Zn$_{4}$Si (No. 87), constrained to the Al$_{4}$Si lattice by r2SCAN => c-axis resistivity–mean free path product 7.555 10⁻¹⁶ Ω m²